Within HSE06+D3, HgInPSe (space group R3m) is found to have a formation energy of -0.3 eV atom⁻¹.
Within r2SCAN, Hf4InN (space group P2/m) is found to have a mass density of 12.45 g/cm^3, a decomposition energy ΔEd (compound minus competing phases) of 70 meV/atom, a cohesive energy of the solid of 6.18 eV atom⁻¹ and a density of states at the Fermi level of 0.42 per eV per atom.